Calculated properties

r²SCAN predicts that Au2AgF8 [C2] has a computed V(dE_g/dV) of 1.47 eV, a computed logarithmic volume derivative of the minimum direct bandgap of 2.01 eV and a log-log slope of magnetic moment versus volume of 0.09. r²SCAN predicts that Sn2S3O12 [P-1] has a computed V(dE_g/dV) of 0.27 eV and a computed logarithmic volume derivative of the minimum direct bandgap of 0.12 eV. r²SCAN predicts that AuIrF6 [P-1] has a computed V(dE_g/dV) of -1.15 eV, a computed logarithmic volume derivative of the minimum direct bandgap of -1.06 eV and a log-log slope of magnetic moment versus volume of 0.02. r²SCAN predicts that CdSbS2Br [C2/m] has a computed V(dE_g/dV) of -1.38 eV and a computed logarithmic volume derivative of the minimum direct bandgap of -1.55 eV.